Simulation summary

When PdPt<sub>3</sub>S<sub>4</sub> (Fmmm, no. 69) is calculated with DFT (PBEsol), the formation enthalpy is -0.44 eV per atom. When beta-silver(I) telluride (P2<sub>1</sub>/c, no. 14) is calculated with SevenNet-l3i5 (machine-learned potential), the formation enthalpy is -0.06 eV per atom. In experiments on it, the formation enthalpy is -37.2 kJ/mol (298 K). When the (1 0 0) surface of tetragonal RuHfSr$_{2}$O$_{6}$ (#87) (11.2 Å film) is calculated with DFT (PBEsol), the work function Φ is 4.28 eV. We ran PET-OMAD-S (machine-learned potential) on In2GaAlSb4 (Cm) and found that its atomic volume is 31.7 Å3/atom. When the neutral Ta self-interstitial (Ta<sub>i</sub>) in tantalum monocarbide (P6<sub>3</sub>mc, no. 186) (simulation box of 32 atoms) is calculated with DFT (PBE), the density of electronic states g(E) within roughly 0.4 eV on either side of the Fermi level is 0.393 states/eV per atom. We ran DFT (PBEsol) on N on the C site (N<sub>C</sub>) in Ag<sub>2</sub>Mg<sub>2</sub>CO (R3m, no. 160) ((0001) biaxial strain ε<sub>∥</sub> = -0.8% (ordered-cell indexing), 1 of 4 sublattice sites) and found that its a-axis lattice constant is 3.186 Å, its c is 30.78 Å, its mean distance between the dopant and its 6 nearest neighbours is 2.469 Å and its relative change in volume per atom is 2.288 %. We ran DFT (PBE) on ScAl<sub>3</sub>Ga<sub>4</sub>S<sub>12</sub> (R3, no. 146) and found that its atomic volume is 18.6 Å3/atom. When TiIrO<sub>4</sub> (P2<sub>1</sub>/c, no. 14) is calculated with SevenNet-l3i5 (machine-learned potential) (remark: without LO-TO splitting), the highest Γ-point phonon frequency is 692 1/cm. We ran DFT (LDA) on an atomically thin sheet of ordered In<sub>0.5</sub>Ga<sub>0.5</sub>Se (R3m, no. 160) (1 ML) (remark: doubtful) and found that its ionization energy is 6.27 eV. We ran SCAN on Sn<sub>3</sub>SiGe<sub>2</sub>C<sub>2</sub> (P3m1, no. 156) (remark: doubtful: it includes the strain energy of another functional's geometry) and found that its formation enthalpy is 0.56 eV per atom. We ran DFT (PBEsol) on a neutral vacant Se site (Va<sub>Se</sub>) in thallium bismuth diselenide (R-3m, no. 166) (vs. pure elements, 28 atoms/cell) (remark: doubtful) and found that its defect formation energy is 1.60 eV. When Cd on the Mg site (Cd<sub>Mg</sub>) (next to 2 Cu and 10 Mg) in Mg<sub>6</sub>CuSb (Amm2, no. 38) (dopant: Cd, 16.7%) is calculated with DFT (PBEsol), the density of electronic states g(E) within roughly 0.4 eV on either side of the Fermi level is 0.335 states/eV per atom. We ran DFT (PBEsol) on the WC-type tantalum monoarsenide(11-20) surface (10.1 Å thin film) and found that its work function Φ is 4.30 eV. We ran DFT (PBE) on AlInGa₄As₆ (C222) and found that its polycrystalline longitudinal sound velocity is 4.715 km s⁻¹, its transverse sound velocity v<sub>t</sub> of the polycrystalline aggregate is 2.750 km s⁻¹ and its θ<sub>D</sub>^el is 312.4 K. When K on the Ba site (K<sub>Ba</sub>) (9-fold site) in Ba<sub>4</sub>Ti<sub>2</sub>PtO<sub>10</sub> (Cmce, no. 64) (1 out of 8) is calculated with AM05 (remark: doubtful: it includes the strain energy of another functional's geometry), the substitution energy E<sub>sub</sub> is 3.38 eV. When In2SeS (P3m1) is calculated with PBE+D3(BJ), the atomic volume is 27.7 Å3/atom. We ran HSE06+D4 on the 15R-zinc(II) sulfide(11-20) surface (5.7 Å thin film) and found that its calculated energy gap is 3.77 eV. When bulk ZnS (phase not stated) is measured, the band gap is 3.54 eV (300 K, direct). We ran HSE06@PBE on an atomically thin sheet of silver(I) nitrite (Imm2, no. 44) (3 ML) and found that its ionization energy is 7.40 eV. We ran DFT (LDA) on As on the Ge site (As<sub>Ge</sub>) in ordered NiGe<sub>0.25</sub>Si<sub>0.75</sub> (Pm, no. 6) (1 out of 4) and found that its a-axis lattice constant is 5.108 Å, its b-axis lattice constant is 3.361 Å, its c is 5.522 Å, its mean distance between the dopant and its 8 nearest neighbours is 2.445 Å and its relative change in volume per atom is 0.232 %. When an atomically thin sheet of In<sub>3</sub>Al<sub>2</sub>GaS<sub>3</sub>Se<sub>3</sub> is calculated with DFT (PBEsol) (remark: doubtful: the cell and its end members may not have kept one structure), the mixing enthalpy ΔH<sub>mix</sub> with respect to InGaSSe and InAlSSe in the same 2D structure is -1.938 meV/atom. We ran DFT (LDA) on the MgZr(11-20) surface (R-3m, no. 166) (9.1 Å thin film) and found that its density of electronic states g(E) within roughly 0.2 eV on either side of the Fermi level is 0.914 states/eV per atom. When Te substituting for P in GaInP2 (C2/m) (1 in 18) is calculated with DFT (LDA), the density of electronic states g(E) within roughly 0.4 eV on either side of the Fermi level is 0.460 states/eV per atom. We ran rev-vdW-DF2 on an atomically thin sheet of PbSnO<sub>2</sub> (P4mm, no. 99) (1 ML) and found that its cleavage energy is 0.44 J m⁻². We ran DFT (PBEsol) on the Cd<sub>2</sub>HgS<sub>2</sub>Te(11-20) surface (P3m1, no. 156) (8.6 Å thin film) and found that its calculated energy gap is 1.14 eV. We ran DFT (r2SCAN) on a neutral vacant O site (Va<sub>O</sub>) (site 1 of 3) in ordered Mg<sub>0.2</sub>Zn<sub>0.8</sub>O (R-3m, no. 166) (vs. pure elements, 40 atoms/cell) and found that its defect formation energy is 5.79 eV. When neutral Se on the Sb site (Se<sub>Sb</sub>) (next to 3 Se and 3 Te) in a sheet of BiSb<sub>3</sub>Se<sub>3</sub>Te<sub>3</sub> (vs. pure elements, 20 atoms/cell) is calculated with PET-OMat-S (machine-learned potential), the defect formation energy is 1.11 eV. When SiGe5N8 (Pm) is calculated with DFT (r2SCAN), the a-axis lattice constant is 7.965 Å, the b-axis lattice constant is 3.052 Å, the c is 7.980 Å and the lattice angle β of the conventional cell is 119.9 °. We ran DFT (LDA) on an atomically thin sheet of TlGaSSe (P3m1, no. 156) (3 ML) (remark: doubtful) and found that its work function Φ is 4.67 eV. When Se on the As site (Se<sub>As</sub>) (next to 3 Al and 1 Ga) in Ga<sub>2</sub>AlAs<sub>2</sub>Sb (P3m1, no. 156) (1 out of 8) is calculated with PET-OMat-S (machine-learned potential), the substitution energy E<sub>sub</sub> is -0.05 eV. We ran DFT (PBEsol) on Zr<sub>2</sub>Ag (I4/mmm, no. 139) and found that its a-axis lattice constant is 3.215 Å, its c is 11.90 Å, its calculated density is 7.838 g cm⁻³, its mean NN distance is 2.983 Å and its separation of the closest pair of atoms is 2.983 Å. As measured, Zr2Ag (I4/mmm) has a = 3.253 Å (C11b). We ran DFT (LDA) on a neutral vacant Cu site (Va<sub>Cu</sub>) (4-fold site) in hexagonal cupric sulfide (simulation box of 36 atoms) and found that its density of electronic states g(E) within roughly 0.4 eV on either side of the Fermi level is 0.375 states/eV per atom. We ran DFT (PBE) on a neutral F vacancy (2-fold site) in MgF2 (Imma) (24-atom cell, F-rich) and found that its defect formation energy is 6.51 eV.